First-principles data

r2SCAN run on Au2Bi3 (0001) surface in P6_3/mmc, thickness t = 13.3 Å finished: mean nearest-neighbor separation = 2.943 Å, film thickness (nucleus to nucleus) = 11.56 Å, minimum nearest-neighbour distance = 2.880 Å
rev-vdW-DF2 run on RbTlLiMnH6 in P3m1 finished: net magnetization = 0.2 Bohr magnetons per atom
PBEsol+DMFT run on CuPtCo2O4 in P2/m finished: maximum PM-phase persistent d-shell moment = 0.237 Bohr magnetons, maximum instantaneous local moment of a d shell = 1.119 Bohr magnetons, mass enhancement factor = 1.190
r2SCAN+SOC run on Zr2InSn in P4/mmm, neutral Sn-on-In antisite, 32-atom cell finished: electronic density of states near the Fermi level (within about 0.4 eV) = 0.499 states/eV per atom
LDA run on indium monophosphide (InP) in P4_2/mnm, (100) slab, thickness t = 10.8 Å finished: ionization potential = 5.4 eV; vs experiment: InP (F-43m): ionisation energy 5.65 eV ((100) face, cleaned and annealed surface, UV photoemission)
r2SCAN run on Li2RhGa in F-43m, v_Li⁰ (next to 4 Ga and 4 Li), 32 atoms per supercell finished: average outward displacement of the defect's nearest neighbors = -0.157 Å, maximum host-atom displacement Δr_max = 0.253 Å
PBEsol run on La4Ir2Rh in C2/m (remark: without LO-TO splitting) finished: highest-frequency Γ mode without LO–TO splitting = 154 cm-1
PBEsol run on In2AlPSb2 in I-4m2, (100) surface, 8.8 Å film finished: ionization potential = 4.7 eV